DFT results

| crystal | system | theory | net spin magnetization summed over all C sites [electrons] | net spin magnetization summed over all Sc sites [electrons] | net spin magnetization summed over all Si sites [electrons] |
|---|---|---|---|---|---|
| 4H-SiC | Sc-for-Si substitution next to a C-on-Si antisite defect, 4H polytype, charge 0, spin 1/2, on the hexagonal site of Si and the quasi-cubic site of Si, about Cs symmetry | DD-PBE0 on HSE06 geometries | 0.94 | 0.01 | 0.05 |